Computed values

Task: estimate the HSE06 on r2SCAN+rVV10 geometries result for polar orthorhombic (Pca21) ZrO2 with Ba on 3.12% of the cation sites and compensating vacancies on 1.56% of the O sites ((111) film at -2% biaxial strain, one quasi-random Zr31BaO63 cell, uniform polarization reversal with oxygen crossing the cation planes, through Pbcm) (remark: not checked against measurements).
Answer: energy barrier for polarization reversal 137.2 meV per formula unit

Task: estimate the transition-state theory on CCSD(T)//PBE0-D3(BJ) result for the gas-phase reaction SiMe2Cl2 + H2O → SiMeCl2(OH) + CH4 (remark: not checked against measurements; the barrier from the reactants' complex may be much higher).
Answer: log10 of the pseudo-first-order rate constant in s⁻¹ at 100 Pa of co-reactant and 200 °C -19.6, log10 of the pseudo-first-order rate constant in s⁻¹ at 100 Pa of co-reactant and 300 °C -15.8 and log10 of the pseudo-first-order rate constant in s⁻¹ at 100 Pa of co-reactant and 400 °C -13.1

Q: What does HSE06-D3(BJ)//r2SCAN+rVV10 give for HfCl4 adsorbed on a full inhibitor layer of butanethiol (bound by BuSH + OH* → C4H9S* + H2O; 5.2 per nm²), less one molecule per cell, on amorphous InGaZnO4 with 6.9 OH per nm² (1.16 nm² cell) (remark: not checked against measurements; includes a rearrangement of the surface; one patch of a glass that a learned potential made; the slab has a lower form)?
A: The non-dissociative adsorption energy (negative if bound) is -1.05 eV.

Task: estimate the ωB97M-V//ωB97X-D3(BJ) result for gaseous MeNH2 (name: methylamine).
Answer: N 2p character of the orbital vacated on vertical ionization 77 %, H 1s character of the orbital vacated on vertical ionization 12 %, N 2s character of the orbital vacated on vertical ionization 6 % and RMS radius of the orbital vacated by vertical ionization 1.3 Å

Q: What does LAK on r2SCAN geometries give for an O atom (bonded to 2 Ga and 1 Zn; 2.69 Å from the defect) at an O vacancy (charge +2; the missing O was bonded to 2 Ga and 2 Zn; nearest metals Ga at 2.5 Å, Zn at 2.6 Å, Zn at 3.0 Å, Ga at 3.1 Å and Zn at 3.1 Å) in gallium zinc oxide (amorphous, 1 Ga per 1 Zn) (remark: such values missed their lab check; a learned potential made the glass)?
A: The ¹⁷O quadrupole coupling constant (C_Q) is 5.64 MHz.

Task: estimate the DFT (PBEsol) result for Mg on Ta's site at the 1/2⟨111⟩ edge dislocation in cubic Ta [Im-3m] (Burgers vector b = 1/2⟨111⟩, ξ = ⟨112⟩, glide on (110), linear defect density of 1 per 8.0 Å) (remark: the same calculation in r2SCAN missed its lab check).
Answer: binding energy to the dislocation (positive = attractive) 0.37 eV

Task: estimate the transition-state theory on HSE06-D3(BJ)//r2SCAN+rVV10 result for the reaction O-H* + MoCl5 → O-MoCl4* + HCl at a full inhibitor layer of (dimethylamino)trimethylsilane (bound by SiMe3(NMe2) + H* → SiC3H9* + C2H7N; 2.5 per nm²) on amorphous HfO2 with 6.7 OH/nm² (1.19 nm² supercell, gas pressure 10 Pa) (remark: not checked against measurements; a product has no bond to the surface, and might desorb; a surface atom is drawn up, over an unknown barrier; from a constrained structure, not a true saddle; one patch of a glass that a learned potential made; the separated products may be too high; with estimated vibrations).
Answer: log10 of the net turnover frequency in s⁻¹ at 250 °C, neglecting competing reactions 2.1, log10 of the net turnover frequency in s⁻¹ at 400 °C, neglecting competing reactions 1.2 and log10 of the net turnover frequency in s⁻¹ at 550 °C, neglecting competing reactions 0.6

Task: estimate the hybrid DFT (HSE06) result for monoclinic (P21/c) ZrO2 with Gd on 3.12% of the cation sites, Ga on 3.12% of the cation sites and compensating vacancies on 1.56% of the O sites (stress-free, one quasi-random Zr30GdGaO63 cell) (remark: not checked against measurements).
Answer: shortest axis of the pseudocubic unit cell 5.162 Å, intermediate pseudo-cubic cell parameter 5.195 Å and max(a_pc, b_pc, c_pc) 5.337 Å

Q: What does r2SCAN+rVV10 give for the reaction O-Zr(C5H5)(NMe2)2* → O-ZrH(C5H5)(NMe2)* + MeN=CH2 (β-hydride elimination; following O-H* + ZrCp(NMe2)3 → O-Zr(C5H5)(NMe2)2* + HNMe2; the grafted Zr is bonded to one O of the surface) on α-cristobalite SiO2(101) with 4.9 single silanols per nm² (1.63 nm² cell)?
A: The Bader charge of the reacting Zr atom at the transition state is 2.26 e, the Bader charge of the reacting N atom at the transition state is -1.29 e, the Bader charge of the reacting C atom at the transition state is 0.71 e and the Bader charge of the reacting H atom at the transition state is -0.48 e.

Task: estimate the r2SCAN on r2SCAN+rVV10 geometries result for Al_Ti at the 90° head-to-tail (101) DW in tetragonal PbTiO3 (defect at (0.5, 0.5, 0.5) in the nonpolar prototype cell, charge -1, areal density on the wall of 1 per 89 Å²) (remark: not checked against measurements; the periodic cell distorts the wall's potential step; uncorrected for its images' field, which can attract the wall).
Answer: binding energy of the defect to the domain wall, positive for attraction 0.106 eV and absolute value of the defect energy difference between the two domains 0.001 eV

Q: What does non-spin-polarized r2SCAN+rVV10//rev-vdW-DF2 give for the reaction CHC* → CH* + C* on γ-TiAl(110) (remark: the same calculation in rev-vdW-DF2 missed its lab check; these minima needn't be the lowest)?
A: The E_TS − E_min, with min the local minimum just before the transition state is 0.983 eV and the reverse barrier height measured from the first local minimum past the saddle point is 1.126 eV.

Q: What does rev-vdW-DF2 give for an adlayer of TiCp on Si-terminated C49-TiSi2(021) (axes a < c < b) (1.9 nm² cell) (remark: a forced packing, past saturation; the program warned about an electronic state)?
A: The φ (coverage 4.7 nm⁻²) is 3.65 eV and the adsorbate Bader charge, averaged over the adlayer, at 4.7 adsorbates/nm² is 0.46 e.